Calculated properties

* hexagonal MnNiP (P-62m), -0.8% biaxial strain in the (11-20) plane: PBEsol magnetic moment 0.7 μB per atom
* tetragonal ordered Cd0.5Zn0.5Te (P-4m2): GW (G₀W₀@PBE) computed smallest direct gap 1.694 eV